Calculated properties

Within r2SCAN+rVV10, the reaction Sn(OH)4* → Sn vacancy + Sn(OH)4(g) at a top Sn atom (originally bonded to 6 F) on SnF4(001) (1.65 nm² cell) (remark: not checked against measurements; a state is an ion pair, not a neutral adsorbed molecule) is found to have a desorption energy of the volatile etch product of 5.77 eV.

Within HISS, the H–F complex (H$_{i}$–F$_{O}$) in ordered Hf$_{0.5}$Zr$_{0.5}$O$_2$ (space group Pc) (1Hf+2Zr-coordinated O site (mean 2.11 Å), net spin polarization 0 μB in the 0 charge state and 1 μB in the -1 charge state) (remark: one charge is never the lowest (negative U); from an extrapolated curve; such barriers missed their lab check, and real ones can be far lower) is found to have a classical barrier to electron trapping by the defect in charge state 0, from configuration-coordinate curves of 0.02 eV and an activation barrier for capture of an electron at charge 0, Marcus model of 0.02 eV.

Within RPBE, Ag diffusion along the symmetrical [1$\bar{1}$0] tilt boundary (Σ = 3, (111) boundary plane) in face-centred cubic Cu (remark: the same calculation in r2SCAN missed its lab check) is found to have an activation energy for diffusion along [1$\bar{1}$0] (including any defect formation energy) of 1.53 eV, an activation energy for diffusion along [11$\bar{2}$] (including any defect formation energy) of 1.53 eV, an activation energy difference relative to bulk diffusion, along the easiest direction of -0.03 eV and an activation energy in the easiest direction minus the bulk value, plus the segregation energy of -0.03 eV.

Within HSE06 on r2SCAN geometries, an O atom (bonded to 3 In and 1 Zn; 2.96 Å from the defect) at an O vacancy (charge +2; the missing O was bonded to 3 In and 1 Zn; nearest metals Zn at 1.3 Å, In at 2.3 Å, In at 2.4 Å, In at 2.9 Å and Zn at 3.2 Å) in amorphous In-Zn oxide (In:Zn = 5:1) (remark: such values missed their lab check; a learned potential made the glass; includes a lasting rearrangement of the glass) is found to have an oxygen-17 quadrupolar coupling C_Q of 4.89 MHz.

An N atom (in NO; bonded to O, and to C of the surface) of reacted NO (turned into CH3NO (with CH3 from the slab, on Si)) on a-SiO$_2$ (4.1 Si-CH$_3$/nm²) (θ = 0.69 nm⁻²) was studied in r2SCAN ΔSCF on r2SCAN+rVV10 geometries (remark: not checked against measurements; one small patch, and a learned potential made the glass; other products may be lower; less sure, as electrons probably drifted into a level that the hole pulls down; about the mean of a spin-split line), where its N 1s core-level shift with respect to N bound to 3 H atoms in gaseous NH$_3$ equals 0.39 eV and its final-state component ΔE$_{final}$ of the N 1s shift from N bonded to 3 H in NH$_3$ gas equals -1.87 eV.

Within DFT (r2SCAN), a Ga atom (bonded to 4 O; 3.87 Å from the defect) at an O vacancy holding one H (charge +1; as H on metal; the missing O was bonded to 3 Ga; nearest metals Ga at 1.7 Å, Ga at 1.9 Å, Ga at 2.2 Å, In at 3.2 Å and Ga at 3.7 Å) in amorphous indium gallium oxide with an atomic In:Ga ratio of 1:2 (remark: not checked against measurements; a learned potential made the glass; includes a lasting rearrangement of the glass; without the cell's charged background, about 0.2 eV higher per unit of positive charge; with the core hole its sign may differ) is found to have an initial-state Ga 1s core-level binding energy shift relative to the Ga average in the defect-free film of 0.39 eV and an initial-state chemical shift of the Ga 1s XPS binding energy from the same atom's defect-free value of 0.53 eV.

Within DFT (r2SCAN), a freestanding (111) thin film (t = 0.64 nm) of triniobium aluminide (Nb$_3$Al) (space group Pm$\bar{3}$n) (thickness 9 atomic layers, two Al-terminated surfaces, T = 300 K, I ∥ [1$\bar{2}$1]) (remark: not checked against measurements) is found to have a ballistic electrical conductance per unit transverse length of 3.39 G₀/nm, a specific ballistic conductance G$_b$/A of 0.412 ×10¹⁵ S/m², a per-area ballistic conductance ratio (G/A)/(G/A)_bulk of 0.407 and a conductivity normalised by its bulk value at the same constant τ of 0.340.

Within DFT (r2SCAN), an O atom (bonded to 4 Zn; 2.80 Å from the defect) at an O vacancy holding one H (charge -1; as H on metal; the missing O was bonded to 3 In and 1 Zn; nearest metals In at 1.6 Å, In at 2.0 Å, Zn at 2.3 Å, In at 2.7 Å and In at 3.6 Å) in amorphous indium zinc oxide with an atomic In:Zn ratio of 1:3 (remark: such values missed their lab check; a learned potential made the glass; it may ionize in a larger cell; metals trap two of the electrons, and in HSE06 such forms are almost never as stable as charge +1) is found to have an oxygen-17 quadrupolar coupling C_Q of 2.78 MHz and an EFG asymmetry parameter η of 0.31.

Within DFT (r2SCAN), migration of the Mo interstitial in nickel disilicide (NiSi$_2$) (space group Fm$\bar{3}$m) (remark: not checked against measurements; a lower path may be missing) is found to have a barrier to long-range 3D migration of 5.46 eV and a solution energy at the highest saddle point, relative to bulk Mo of 5.78 eV.

Within r2SCAN+rVV10//rev-vdW-DF2, Ru(acac)3 adsorbed on Al-terminated RuAl(100) precovered with 1.9 CH3CH(CH2)CH3 per nm² (1.61 nm² cell, acac: acetylacetonate) (remark: the same calculation in rev-vdW-DF2 missed its lab check on clean surfaces) is found to have an adsorption energy (negative values indicate binding) of -3.62 eV and a shift in adsorption energy vs. the clean surface (positive if weaker) of -0.20 eV.

interstitial H in amorphous In-Ga-Sn-Zn oxide (In:Ga:Sn:Zn = 2:1:1:2) (average of O sites with first-shell composition Sn1Zn3) was studied in DFT (r2SCAN) (remark: a learned potential made the glass; not checked against measurements), where its energy referenced to the average over O sites, charge +1 equals -0.04 eV.

The reaction Si-Si + H2 → Si-H + H-Si of one molecule with one Si-Si bond in silicon-rich amorphous SiN:H containing 13 at.% hydrogen (modeled as Si$_{52}$N$_{56}$H$_{16}$) (at one 2.37 Å bond picked as typical, with the attacked Si bonded to 2 N and 2 Si, and the leaving Si to 1 H, 2 N and 1 Si at angles of 100°, 114° and 119° to the bond, at the transition state) was studied in r2SCAN+rVV10 (remark: the glass is a bond-switching model; other bonds change too; the highest of 2 saddles; a higher saddle may lie on the way), where its imaginary frequency ω$_i$ of the unstable mode in an otherwise rigid glass equals 635 cm⁻¹, its distance between the attacked and leaving Si atoms equals 3.01 Å, its distance from the molecule-derived attacking H to the attacked Si site equals 1.60 Å, its distance between the attacking H of the molecule and the transferred H equals 2.13 Å and its r(leaving Si···transferred H) equals 2.12 Å.

Within LAK ΔSCF on r2SCAN geometries, an O atom (of a hydroxyl; neighbours Ga at 2.05 Å (which has 6 O), Ga at 2.12 Å (5 O), In at 2.25 Å (5 O); H at 0.972 Å; 0.97 Å from the defect) at an O vacancy holding two H (charge +2; as one H on metal and a hydroxyl; the missing O was bonded to 2 In and 2 Ga; nearest metals Ga at 1.9 Å, Ga at 2.4 Å, In at 2.5 Å, In at 3.0 Å and In at 3.4 Å) in a-In–Ga–Zn–O with cation ratio In:Ga:Zn = 2:3:1 (remark: a learned potential made the glass; without the cell's charged background, about 0.2 eV higher per unit of positive charge) is found to have an O 1s chemical shift in binding energy, referenced to the average of all O sites in the defect-free film of 1.59 eV.

Within rev-vdW-DF2, the surface reaction CH$_3$CH$_2$I(ads) → CH$_2$CH$_2$I(ads) + H(ads) on Ir(111) precovered with 1.9 ethylcyclopentadienyl groups per nm² (A = 1.61 nm²) (remark: not checked against measurements) is found to have a reaction energy for separately adsorbed reactants and products of 0.04 eV.

The ligand transfer F* + BCl3 → Cl* + BFCl2, which hands Cl to a top Al atom (originally bonded to 5 F; already with 1 Cl in place of as many F) on α-AlF$_3$(01$\bar{1}$2) at the pentacoordinated surface site (cell area 1.92 nm²) was studied in rev-vdW-DF2//r2SCAN+rVV10 (remark: r2SCAN+rVV10 missed its lab check on barriers; no saddle was found; other bonds change too; the ligand ends on another atom), where its activation energy from the adsorbed state equals 0.35 eV.

Within r2SCAN-D4//ωB97X-D3(BJ), gaseous RhCl3(CO)2 is found to have a singlet–triplet gap (E$_T$ − E$_S$) of 43.6 kJ/mol.

Within PBEsol on HSE06 geometries, the H–Ga complex (H$_{i}$–Ga$_{Al}$) in theta-aluminum(III) oxide (charge 0, spin 1/2, on the Al site with 4 O at a mean 1.77 Å, about C1 symmetry, nucleus: Al with 6 O at 1.82 to 2.02 Å, 4.32 Å from the atom with the most spin) (remark: this charge is never the stable one; the isotropic part lacks core polarization) is found to have an isotropic hyperfine parameter a for ²⁷Al of 23.7 MHz and an axial part b of the aluminum-27 hyperfine interaction (A∥ = A$_{iso}$ + 2b) of 1.55 MHz.

Within r2SCAN-D4/SMD//B3LYP-D4, low-k OSG Si-C scission by 2 HF (aqueous, cluster model Si(OH)F$_2$-CH$_3$) (associative mechanism, 3 additional explicit waters, preformed etchant complex at 1 mol/L) (remark: this method missed its lab check; a structure keeps a stray imaginary mode) is found to have a Gibbs energy of the first transition state relative to the separated reactants (2 Si-F bonds form and 3 H transfers, 25 °C) of 126.0 kJ/mol.

Within r2SCAN+rVV10//rev-vdW-DF2, the surface reaction Si$_3$H$_8$* → SiH$_3$SiHSiH$_3$* + H* on silicon-terminated tetragonal WSi$_2$(112) precovered with 4.0 N(CH$_3$)$_2$/nm² (A = 1.24 nm²) (remark: the same calculation in rev-vdW-DF2 missed its lab check on clean surfaces' barriers) is found to have a forward barrier E$_a$,fwd, referenced to the adsorbed reactant of 1.09 eV, an E$_a$,rev (from separately adsorbed products) of 1.52 eV and an E$_{TS}$ − E(gas-phase reactant) of 0.64 eV.

The recoil ejection of Si from the surface of F/Si(111) with one F atop every surface Si atom (θ = 0° kick along the outward normal to Si, 13.01 eV, anchored by 4 Si-Si bonds, 2.36 Å below the highest atom, 1.15 nm² cell, 0 K, single trajectory) was studied in r2SCAN molecular dynamics, where its net potential-energy increase ΔE$_p$ after 54.51 fs equals 8.49 eV, its net potential-energy increase ΔE$_p$ after 66.34 fs equals 9.45 eV, its net potential-energy increase ΔE$_p$ after 84.5 fs equals 10.85 eV and its net potential-energy increase ΔE$_p$ after 110.65 fs equals 11.26 eV.

monoclinic P21/c HfO$_2$ co-doped with La (3.12%) and V (3.12%) on the cation sublattice (fully relaxed, single Hf$_{30}$LaVO$_{64}$ SQS) was studied in r2SCAN+rVV10, where its effective coordination number of La equals 6.7, its mean bond distance of La to its bonded neighbours equals 2.344 Å, its effective coordination number of Hf equals 6.7, its mean bond distance of Hf to its bonded neighbours equals 2.127 Å, its effective coordination number of V equals 4.2 and its mean bond distance of V to its bonded neighbours equals 1.852 Å.

Ti_Hf in the a-HfO$_2$/a-SiO$_2$ stack between TiN(001) contacts with 1.7 excess O per nm² (11.4 Å from the electrode's outer plane at interface 1 (with the amorphous HfO2) and 0.8 Å from the boundary between the oxides, in the amorphous HfO2, at a site bonded to 6 O, 8.6×10¹³ per cm²) was studied in hybrid DFT (HSE06) (remark: one site in one model; the charge is unsure), where its stable charge state for E$_F$ at the electrode Fermi level equals -1 e.

the reaction Ni(CH3C(O)CHC(CH2)O)* → Ni* + CH3C(O)CHC(CH2)O* on Ni/Si-terminated NiSi(010) (axes b < a < c) was studied in rev-vdW-DF2 (remark: this method puts whole depositions too far uphill), where its reaction energy for separately adsorbed reactants and products equals -0.89 eV.

Within HSE06 + transition-state theory with r2SCAN prefactors, Cl on O's site in amorphous In-Zn oxide (In:Zn = 2:1) (mean over sites) (remark: a learned potential made the glass; not checked against measurements; only 4 of 8 sites gave a value; a lower hop is often missed; one hop doesn't show how mobile it is) is found to have a decimal logarithm of the per-second rate for Cl hopping to another site over the lowest barrier, charge +1, at 100 °C of -7.8, a decimal logarithm of the per-second rate for Cl hopping to another site over the lowest barrier, charge +1, at 250 °C of -1.7 and a decimal logarithm of the per-second rate for Cl hopping to another site over the lowest barrier, charge +1, at 400 °C of 1.7.